Calculated properties

low-density amorphous InGaZnO4 (4.75 g/cm³), O atom (bonded to 2 In and 1 Ga; 2.65 Å from the defect) at an O vacancy (charge +2; the missing O was bonded to 1 In, 1 Ga and 1 Zn; nearest metals In at 2.3 Å, Zn at 2.4 Å, Ga at 2.7 Å, Zn at 2.9 Å and Zn at 3.5 Å); LAK on r²SCAN geometries (remark: such values missed their lab check; a learned potential made the glass; includes a lasting rearrangement of the glass; the sign means little, as η is near 1); ¹⁷O quadrupole coupling C_Q (eQV_zz/h): -3.41 MHz
Si(NH2)3-NHSi(NH2)3 + H2O reaction in aqueous solution (Si–N cleavage, silicon nitride cluster model), neat H₂O, associative path, 3 added explicit H₂O; r²SCAN-D4/SMD//B3LYP-D4 (remark: this method missed its lab check; ωB97M-V's Si-N barriers are far below those from measured etch rates); Gibbs energy of activation at 25 °C taken as the largest increase from the reactants or any preceding minimum: 64.8 kJ mol⁻¹; base-10 logarithm of the per-bond Eyring rate (s⁻¹) in neat water at 25 °C: 1.4
protolysis of C6H5O2⁻ in water (C6H5O2⁻ ⇌ C6H4O2²⁻ + H⁺), ligand, in any protonation state: catecholate; ωB97M-V/SMD//B3LYP-D4 with no outer waters and a literature proton hydration energy (remark: this method missed its lab check; the method's mean absolute error on like measurements is 3.0 log units); −log K_a at 25 °C: 21.6; standard molar Gibbs energy of reaction at 25 °C: 123.6 kJ mol⁻¹
isolated Mo adatom on free-standing 1H-phase monolayer MoS2 with one S vacancy in the top surface, strained biaxially by +4% (tensile), landing site when arriving from above; r²SCAN+rVV10; Bader charge of Mo: 0.55 e; μ_Mo (Hirshfeld): 2.16 μ_B; total magnetic moment: 2 μ_B; d(Mo-Mo)_min: 2.51 Å